Calculated properties

PBEsol ΔSCF on r²SCAN+rVV10 geometries predicts that a C atom (in C5HF6O2; bonded to 3 F and C; C-F 1.31 to 1.47 Å, C-C 1.50 Å) of reacted hexafluoroacetylacetone (enol) (split into C5HF6O2 (on Ga and N) and H (on N)) on clean (10-10) surface of GaN (coverage 1.01 per nm²) (remark: its lab check passed, but had no case like this; other products may be lower; less sure, as electrons probably drifted into a level that the hole pulls down) has a C 1s binding energy (referenced to the vacuum level of the adsorbate-free surface, calibrated to one measured line) of 297.15 eV. PBEsol on HSE06 geometries gives the point defect Auᵢ in corundum (aluminum(III) oxide) (charge 0, spin 1/2, about C1 symmetry, nucleus: Al with 5 O at 1.79 to 1.95 Å, 2.28 Å from the atom with the most spin) (remark: this charge is never the stable one) a quadrupole coupling constant CQ(²⁷Al) of -9.33 MHz and a Voronoi atomic spin population ρ of 0.052 electrons.